DFT results

| compound | system | method | remark | initial-state chemical shift of the O 1s binding energy from its mean in the defect-free film [eV] | initial-state ΔBE(O 1s) vs. the same atom without the defect [eV] |
|---|---|---|---|---|---|
| amorphous In-Zn-O with In:Zn = 5:1 | O atom (bonded to 3 In and 1 Zn; 2.26 Å from the defect) at interstitial H (charge -1; as a hydroxyl; nearest metals In at 2.4 Å, In at 2.7 Å, In at 2.7 Å, In at 2.7 Å and In at 2.8 Å) | r2SCAN meta-GGA | not checked against measurements; a learned potential made the glass; it may ionize in a larger cell; metals trap two of the electrons, and in HSE06 such forms are almost never as stable as charge +1; without the cell's charged background, about 0.2 eV higher per unit of positive charge; with the core hole its sign may differ | -0.47 | 0.02 |
| amorphous In-Ga-Zn oxide (In:Ga:Zn = 1:1:2) | O atom (bonded to 1 In and 3 Zn; 3.09 Å from the defect) at an O vacancy holding two H (charge +2; as one H on metal and a hydroxyl; the missing O was bonded to 1 In and 3 Zn; nearest metals Zn at 2.0 Å, Zn at 2.0 Å, In at 2.1 Å, Zn at 2.4 Å and Zn at 3.6 Å) | r2SCAN meta-GGA | not checked against measurements; a learned potential made the glass; without the cell's charged background, about 0.2 eV higher per unit of positive charge; with the core hole its sign may differ | 0.38 | 0.33 |